Calculated properties

With HSEsol, we obtain for a neutral S self-interstitial in Pt$_3$S$_2$Se$_2$Te$_2$ (space group Cm, no. 8) (periodic cell with 36 atoms) a mean density of states in a window of roughly ±0.4 eV centred on E$_F$ of 0.154 states/eV per atom. Calculations on TaTi$_2$Fe (space group Ama2, no. 40) with EAM (force field) (remark: doubtful: it relaxed to a cell whose proportions differ from the given one's by over 8%) yield a polycrystalline shear modulus in the Voigt-Reuss-Hill approximation of 44.62 GPa, an E$_{VRH}$ of 121.4 GPa, a highest phonon frequency at q = 0 for the cell used in the calculation of 457.4 1/cm, an energy relative to the composition-weighted average of Ta$_3$Fe and Ti$_3$Fe in their Pm$\bar{3}$n forms of 79.2 meV per atom, a polycrystalline Poisson's ratio ν (Hill average) of 0.360 and a longitudinal sound speed in the polycrystalline material of 4.918 km s⁻¹. With r2SCAN meta-GGA, we obtain for the (101) face of CaTaIr (space group P4/nmm, no. 129) (d$_{slab}$ = 15.0 Å) a mean density of states in a window of roughly ±0.2 eV centred on E$_F$ of 0.788 states/eV per atom. With rVV10, we obtain for HBiSe2O6 (space group Cc) a calculated electronic band gap of 3.36 eV.